compound; symmetry; system; method; remark; mean electron effective mass [m_e]; expt.
fcc argon; -; -; DFT (LDA); -; 0.60; electron mass = 0.5 m_e (solid, from Wannier series of Xe impurity, impurity exciton spectra)
C2H8N2; P21/c; -; PBEsol+D3(BJ); -; 0.66; -
GaN (gallium mononitride); P42/mnm; -; mTASK; -; 0.19; GaN (wurtzite): electron mass = 0.2 m_e (Gamma valley)
BaGe3O4; P-62c; on the lattice of BaSn3O4; r²SCAN+rVV10; -; 0.42; -
LiCN (lithium cyanide); Pnma; shear strain of +3.6% between the [001] and [010] directions; TM; -; 1.40; -
C6H6IP; P21/m; -; rVV10; -; 1.21; -
ZnSnS2; P63mc; fixed SnZnSe2 cell; MVS; -; 0.48; -
LiGe2P3; Cc; -; DFT-PBEsol; doubtful: it relaxed to a cell whose proportions differ from the given one's by over 8%; 0.23; -
UAg2F6; P-62m; -; HISS; -; 0.57; -
ordered CdSi0.25Ge0.75N2; P-4; -; DFT-PBEsol; -; 0.16; -
C6N6O3; P21; +2.25% biaxial strain in (001), no Poisson relaxation; HSE06+D3(BJ); -; 2.60; -
SbAs3Te6; P21/m; -; optPBE-vdW; -; 0.21; -
Bi2CuAgO2S2; P-4m2; -; v2-sregTM; -; 0.27; -
Zn5Hg2S5Se2; R3m; -; SG4; -; 0.09; -
KLiMnCl6; P312; -; HISS; doubtful; 5.61; -
ordered Ga0.6Al0.4P0.8As0.2; R3m; biaxially strained by +1.5% in the (0001) plane; MS1; doubtful; 0.38; -